vdW-DF2 gives ordered Ba0.25Ca0.75Te (#123) (at 2 gigapascals) an atomic volume of 35.9 Å^3/atom.